bare (100) surface of ZrN, ordered monolayer of the phosphonic acid C8H19O3P (R-PO(OH)2 → RPO3H* + ½ H2, R = octyl), 4.77 molecules per nm², 1 per cell / BEEF-vdW on rev-vdW-DF2 geometries (remark: this kind of calculation missed its lab check; such changes were mostly too negative) / work function shift ΔΦ on coating: 0.27 eV
a-GaZnO (Ga:Zn = 1:2), Zn atom (bonded to 5 O; to 4 O without the defect; 3.97 Å from the defect) at an O vacancy (charge 0; the missing O was bonded to 1 Ga and 3 Zn; nearest metals Ga at 1.4 Å, Zn at 1.6 Å, Zn at 2.2 Å, Zn at 2.3 Å and Zn at 3.2 Å) / HSE06 on r2SCAN geometries (remark: such values missed their lab check; a learned potential made the glass) / ⁶⁷Zn quadrupole coupling C_Q (eQV_zz/h): 14.2 MHz
3-atom rhenium nucleus on clean WC(0001) (W-terminated), lowest form found, unreacted with the surface / RPBE (remark: the same calculation in r2SCAN+rVV10 missed its lab check) / average adatom–adatom binding energy per atom of the cluster, isolated-adatom reference (positive = attractive): 0.09 eV / detachment energy of one atom to an isolated adatom: 0.42 eV / formation energy per atom relative to the bulk metal: 1.34 eV / Eb/n relative to isolated gas-phase atoms (positive = bound): 5.71 eV
wurtzite BeO (P63mc), Re on Be's site / r2SCAN with HSE06 band edges (remark: such peaks were too low in GaN) / peak photon energy emitted if hole capture by the 0 charge state is radiative: 4.16 eV
clean (110) face of GaSb, reaction PH2C(CH3)3(g) → PHC(CH3)3* + H* (dissociative adsorption; PHC(CH3)3 goes to the Ga atom and H to the Sb atom) at two bonded surface atoms (bare Ga and bare Sb), 1.58 nm² cell / transition-state theory on HSE06-D3(BJ)//r2SCAN+rVV10 (remark: r2SCAN+rVV10 missed its lab check on barriers) / log₁₀ of the first-order rate constant for reaction from the adsorbed state, in s⁻¹, at 400 °C: 1.5 / log₁₀ of the first-order rate constant for reaction from the adsorbed state, in s⁻¹, at 550 °C: 3.6 / log₁₀ of the first-order rate constant for reaction from the adsorbed state, in s⁻¹, at 700 °C: 5.1
hydroxylated wurtzite ZnO(0001), with 5.6 bridging OH per nm², reaction O-H* + AlMe2(OiPr) → O-AlMe(OiPr)* + CH4 (first ligand exchange), 1.08 nm² cell / r2SCAN+rVV10 (remark: the polar slab has an unscreened field) / Al-O internuclear distance across the new bond in the optimized product structure: 1.78 Å
interstitial O near the interface of amorphous HfO2 on amorphous Al2O3, 5.8 Å into the amorphous HfO2 from interface 1, bonded to 3 Hf + 1 O at charge +2, bonded to 4 Hf at charge -2 / HISS (remark: one site in one model; includes a wider rearrangement of the stack; the defect moves or rebonds away from this site; not converged with the cell's size; its depth differs with its charge; the same calculation in HSE06 missed its lab check) / effective electron correlation energy, U_eff, of the defect in charge state 0: 0.95 eV / effective electron correlation energy, U_eff, of the defect in charge state -1: -0.92 eV
amorphous phase of In-Ga-Zn-O with 1:3:2 cation stoichiometry, Ga atom (bonded to 4 O; 3.69 Å from the defect) at an O vacancy with one H 3.8 Å away (charge -1; as H on metal; the missing O was bonded to 3 Ga; the metals nearest to the vacant site are Ga at 1.4 Å, In at 2.1 Å, Zn at 2.4 Å, Ga at 3.3 Å and Ga at 3.4 Å) / r2SCAN (remark: such values missed their lab check; a learned potential made the glass; metals trap two of the electrons, and in HSE06 such forms are almost never as stable as charge +1; the sign means little, as η is near 1) / ⁷¹Ga quadrupole coupling constant (C_Q): -9.8 MHz / quadrupolar asymmetry: 0.92
formation of Si(OH)(CH₃)₂(OOH) and Si(OH)₄ from Si(OH)(CH₃)₂(OSi(OH)₃) and H₂O₂ in aqueous solution, undissociated molecules at 1 mol/L in pure water, no explicit solvent / ωB97M-V/SMD//B3LYP-D4 (remark: checked against only a few measurements) / change in Gibbs energy on reaction at 25 °C: 19.2 kJ/mol / reaction electronic energy: 27.1 kJ/mol
AsO₃(C₂H₃O₂)²⁻ ion in water solution, tetrahedral, singlet, ligand bound by 1 carboxyl O; ligand, in any protonation state: acetate / B3LYP-D4/C-PCM with no outer waters / arsenic–carboxyl oxygen bond length: 1.921 Å / As–O_oxo distance: 1.674 Å
*NH₃ → *NH₂ + *H on the Al/Ru-terminated RuAl(110) facet / r2SCAN+rVV10//rev-vdW-DF2 (remark: the same calculation in rev-vdW-DF2 missed its lab check; the slab's lower magnetic state isn't used) / intrinsic activation energy of the surface step, from the adsorbed reactant: 1.20 eV / TS energy vs. gas-phase reactant: 0.02 eV
hydroxylated (001) surface of monoclinic HfO₂, with 7.6 bridging OH per square nanometre, ordered monolayer of the aminosilane C10H17NSi (O-H* + R-SiMe2(NMe2) → O-SiMe2R* + HNMe2, R = phenyl), 2.53 molecules per nm², 2 per cell / rev-vdW-DF2 (remark: this kind of calculation missed its lab check) / film thickness from the topmost atom of the uncoated substrate to the topmost atom of the monolayer, ignoring hydrogen: 5.0 Å
NiCl₂* + H* → NiCl* + HCl* on NiSi(010) (axes b < a < c) with mixed Ni/Si termination / harmonic transition-state theory on RPBE//rev-vdW-DF2 (remark: the surface itself rearranges) / log10 of the forward rate constant in site⁻¹ s⁻¹ at 200 °C and unit coverages: 2.5 / log10 of the forward rate constant in site⁻¹ s⁻¹ at 300 °C and unit coverages: 4.4 / log10 of the forward rate constant in site⁻¹ s⁻¹ at 400 °C and unit coverages: 5.8 / base-10 logarithm of the per-site reverse rate constant in s⁻¹ at 300 °C and unit coverages: 11.0
α-quartz SiO2 (P3221), S on O's site next to interstitial Li, net spin 0 μB at charge +1 and 1 μB at charge 0 / DD-r2SCAN (remark: one charge is never the lowest (negative U); the pair isn't bound at some charges; such values missed their lab check) / vertical photoionization energy for electron emission from charge state 0: 7.07 eV / vertical PL energy, valence band hole captured by the defect at q = 0: 3.51 eV
the gas-phase protolysis VCl4 + HI → VCl3I + HCl / PBE0-D3(BJ)//ωB97X-D3(BJ) (remark: the same calculation in ωB97M-V missed its lab check on activation energies) / Δ‡H at 298 K (doublet PES, referenced to separated reactants): 49.4 kJ/mol
PdSi (Pnma), free-standing [001] nanowire (d = 0.61 nm), 12 atoms per repeat, as Pd6Si6 / RPBE on rescaled r2SCAN geometries / density of states at the Fermi level: 0.655 states/(eV atom)
IrSi (Pnma), MnP-type structure, axes b < a < c, in shear on (001) along [010], other stresses relaxed / r2SCAN / shear force per unit deformed area at 1.4% shear strain: 1.85 GPa / shear force per unit deformed area at 3.5% shear strain: 4.62 GPa / shear force per unit deformed area at 7% shear strain: 9.09 GPa / shear force per unit deformed area at 10.5% shear strain: 13.2 GPa / shear force per unit deformed area at 12.2% shear strain: 14.7 GPa / shear force per unit deformed area at 13% shear strain: 14.8 GPa
2H-MoTe2 (P63/mmc), interstitial Ni, with the pure elements as reservoirs / r2SCAN+rVV10 with HSE06 band edges (remark: a lower state may be missing; not checked against measurements) / formation energy with the Fermi level at midgap: 0.77 eV / lowest-formation-energy charge state at midgap: 0.00 e
an extra Nb atom in amorphous Si3N4, charge +3, Fermi level at mid-gap, mean over cells' lowest sites / PBEsol on r2SCAN geometries (remark: not checked against measurements; a learned potential made the glass; the guest binds to a flaw of the glass in some cells; this method may prefer other sites) / solution energy relative to bulk Nb: 2.94 eV / solution energy relative to a free Nb atom: -4.77 eV
bare TiN(100), surface N atom (bonded to 5 Ti, and to Zr of the adsorbate; 0.1 Å above the adsorbate-free surface's top heavy atom) beside the adsorbed product of the step ZrCl4 → ZrCl3* + Cl*, coverage 0.86 per nm² / PBEsol ΔSCF on r2SCAN+rVV10 geometries (remark: its lab check passed, but had no case like this; the product may have lower forms) / BE(N 1s) relative to the Fermi edge with single-line experimental calibration: 397.81 eV / N 1s binding energy shift relative to the substrate peak: 0.38 eV
single Ta adatom on bare CoSi2(111), ending in a Si-Co-Si trilayer / transition-state theory on rev-vdW-DF2 with r2SCAN+rVV10's prefactor (remark: the same calculation in r2SCAN+rVV10 missed its lab check on barriers) / hop frequency per pathway in the easiest direction at 25 °C: 7.9e-26 s⁻¹ / hop frequency per pathway in the easiest direction at 100 °C: 3.1e-18 s⁻¹ / hop frequency per pathway in the easiest direction at 250 °C: 1.4e-09 s⁻¹ / hop frequency per pathway in the easiest direction at 400 °C: 8.8e-05 s⁻¹
reaction SiF* → F* + Si* on Si-terminated tetragonal WSi2(112) precovered with 12.1 O per nm², 1.24 nm² cell / RPBE//rev-vdW-DF2 (remark: the surface itself rearranges; the layer rearranges into a higher form than its reference, and a lower one may exist; an adsorbed state may be short-lived; may include a further rebuilding of the surface) / intrinsic activation energy of the surface step, from the adsorbed reactant: 0.59 eV
bare bixbyite In2O3(111), etch step (*Cl)2(*O)2(*OH)InCl → the surface without it + InCl3(g) (InCl3 leaving; once the site has reacted with 3 HCl), 1.78 nm² cell / RPBE//r2SCAN+rVV10 (remark: not checked against measurements; other bonds change too) / ΔE_rxn (to separated products): 0.37 eV / desorption energy E_des of the volatile product: 1.26 eV
amorphous In-Ga oxide (In:Ga = 1:5), Ga atom (bonded to 4 O; to 5 O without the defect; 2.36 Å from the defect) at an O vacancy with one H 2.9 Å away (charge -1; as H on metal; the missing O was bonded to 4 Ga; the metals nearest to the vacant site are Ga at 1.4 Å, Ga at 1.5 Å, Ga at 2.4 Å, Ga at 3.5 Å and Ga at 3.8 Å) / r2SCAN (remark: not checked against measurements; a learned potential made the glass; metals trap two of the electrons, and in HSE06 such forms are almost never as stable as charge +1; without the cell's charged background, about 0.2 eV higher per unit of positive charge; with the core hole its sign may differ) / initial-state Ga 1s core-level binding energy shift relative to the Ga average in the defect-free film: -0.20 eV / ΔEB(Ga 1s, initial state) with respect to the same site in the defect-free cell: -0.26 eV